First-principles data

1. substitutional Pt on the Ti site 4.2 Å below the Si-terminated C49-TiSi2(021) surface, axes a < c < b: rev-vdW-DF2 (remark: this method missed its lab check on pure metals; the real surface would probably be partly covered by its own adatoms) substitution energy of Pt for Ti relative to bulk Pt and bulk Ti 2.55 eV, segregation energy relative to the equivalent site 4.5 Å below the surface (negative if this site is favored) 0.14 eV
2. P in place of one Si atom in the top plane of the Si-terminated tetragonal MoSi2(112) surface: BEEF-vdW on rescaled rev-vdW-DF2 geometries (remark: the same calculation in rev-vdW-DF2 missed its lab check on pure metals) E_subst for P replacing Si, with μ(P) = E(PH3, gas) − (3/2)E(H2, gas) and μ(Si) = E(solid Si) per atom -0.54 eV, segregation energy relative to the equivalent site 4.4 Å below the surface (negative if this site is favored) -0.44 eV
3. W substituting for Zr in amorphous Zr41Si11N48, mean of the per-site values: PBEsol on r²SCAN geometries (remark: not checked against measurements; a learned potential made the glass) substitution energy with bulk W and bulk Zr as reference states 2.79 eV
4. substitutional I (Si site, 2.6 Å deep) in Si-terminated RhSi(011) (MnP prototype), lattice parameters b < a < c: r²SCAN+rVV10 on rescaled rev-vdW-DF2 geometries (remark: the same calculation in rev-vdW-DF2 missed its lab check on pure metals) E_f(I_Si) vs. HI(g) − 0.5 H2(g) and solid Si 3.70 eV
5. O in place of one N atom 2.4 Å below the N-terminated ε-TaN(10-11) surface: RPBE on rescaled rev-vdW-DF2 geometries (remark: the same calculation in rev-vdW-DF2 missed its lab check on pure metals; metastable, as the impurity lies lower away from the site) substitution energy (O taken from gaseous H2O minus H2, N returned to gaseous NH3 minus 3/2 H2) 0.58 eV, segregation energy relative to the equivalent site 4.8 Å below the surface (negative if this site is favored) 0.01 eV
6. Cl in place of one Si atom 4.4 Å below the Si-terminated tetragonal WSi2(112) surface: RPBE on rescaled rev-vdW-DF2 geometries (remark: the same calculation in rev-vdW-DF2 missed its lab check on pure metals) E_f(Cl_Si) vs. HCl(g) − 0.5 H2(g) and solid Si 4.55 eV
7. one Ru atom in Cu(100) (substitutional site, top surface layer): rev-vdW-DF2 (remark: this method missed its lab check on pure metals) substitution energy of Ru for Cu relative to bulk Ru and bulk Cu 1.80 eV, segregation energy relative to the equivalent site 5.4 Å below the surface (negative if this site is favored) 0.83 eV
8. Ag substituting for Ti in amorphous Ti42Si8N50, mean of the per-site values: r²SCAN (remark: not checked against measurements; a learned potential made the glass) substitution energy with bulk Ag and bulk Ti as reference states 3.70 eV